First-principles data

Calculations on HfCo (Pm-3m) (on the lattice of TiCo) with PBE yield a theoretical bandgap energy of 0.00 eV.

With PBE0@PBE, we obtain for Ba$_{2}$ZrPbO$_{6}$ (P4/mmm) (-3% [001] uniaxial strain) a theoretical bandgap energy of 2.91 eV.